TiW (Pmmn) | DFT (r2SCAN) | ΔE_f -0.01 eV per atom
Cs3TeO3F3 (R3) | DFT (r2SCAN) | conduction-band effective mass 0.72 m_0
YIrIn (P-62m) | DFT (r2SCAN) | L* value 73 | color coordinate a* 3 | CIELAB yellow-blue coordinate b* -6 | metric chroma C*_ab 7
BiPoCl (P3m1) | r2SCAN+rVV10 | basal-plane hole effective mass 0.66 m_0 | c-axis hole mass m_h,c 0.53 m_0
NpI3 (Cmcm) | hybrid DFT (HSE06) | calculated electronic band gap 2.56 eV
CeHf7O16 (P1) | DFT (r2SCAN) | stiffness matrix element C45 -19.6 GPa | stiffness matrix element C46 2.3 GPa | stiffness matrix element C56 -3.4 GPa
Tl3Pu2TiS6 (C2/m) | DFT (r2SCAN) | conduction-band effective mass 6.00 m_0
Ba3RhCu (P21/m) | DFT (r2SCAN) | stiffness matrix element C11 37.5 GPa | stiffness matrix element C12 8.4 GPa | stiffness matrix element C13 6.3 GPa | stiffness matrix element C22 44.5 GPa | stiffness matrix element C23 12.5 GPa | stiffness matrix element C33 22.7 GPa